Simulation summary

NiSi in Pnma, As-N pair (As on Si's site and N off-centre on a vacant Ni site), MnP type structure, 96-site supercell, 4.15 Å apart, on lattice sites 3.48 Å apart, sharing no host neighbours, N beside 3 Si and 1 Ni by PBEsol on rescaled r2SCAN geometries (remark: not checked against measurements; may include binding to the vacancy beside N; the interaction reaches far, so further shells and periodic images may matter) → Eb (positive if bound) -0.073 eV
β-Si3N4 in P63/m, vacancy of Si next to interstitial H, net spin 0 μB at charge +1 and 1 μB at charge 0, in a metastable form at charge 0 by DD-r2SCAN (remark: the same atoms are lower as another defect; such values missed their lab check) → luminescence band width at 0 K for capture of an electron by the defect with charge +1 0.64 eV